Calculations on an unsupported 6-cation-layer (001) slab cleaved from ferroelectric o-ZrO2 (Pca21) (polarization along c, 1 Cl⁻ adsorbed on the positive surface and 1 H⁺ on the negative surface per 27 Å² cell) with one-shot HSE06 on r2SCAN+rVV10 orbitals and geometries (remark: not checked against measurements; sensitive to the arrangement of H; the k-mesh can miss a band edge) yield a bulk-referenced electron affinity (positive polarization face) of 2.31 eV and a bulk-based EA of the negatively polarized surface of 2.00 eV.

Calculations on a vacuum-separated HfO2 (111) slab containing 5 cation planes and constructed from the cubic structure (space group Fm-3m) (at -1.5% biaxial strain, bare, held to its symmetry) with one-shot HSE06 on r2SCAN+rVV10 orbitals and geometries (remark: not checked against measurements; keeps its phase only while its symmetry is held; the k-mesh can miss a band edge) yield an electron affinity from the bulk CBM, averaged over both surfaces of 2.54 eV.

Calculations on a free-standing (111) film of 2 cation layers cut from polar orthorhombic (Pca21) Hf0.5Zr0.5O2 (polar axis c, Hf and Zr in alternate planes, with 4 × (O replaced by 2 F) on each face per 45 Å² cell) with HSE06 on r2SCAN+rVV10 geometries (remark: not checked against measurements; it may have no barrier to the lower form; only metastable; the k-mesh can miss a band edge) yield a bulk-referenced electron affinity (positive polarization face) of 4.93 eV and a bulk-based EA of the negatively polarized surface of 5.39 eV.

With HSE06 on r2SCAN+rVV10 geometries, we obtain for a free-standing slab model of the anatase (I41/amd) TiO2 (101) surface containing 2 cation layers (adsorbate-free) (remark: not checked against measurements; the k-mesh can miss a band edge) an electron affinity from the bulk CBM, averaged over both surfaces of 4.57 eV.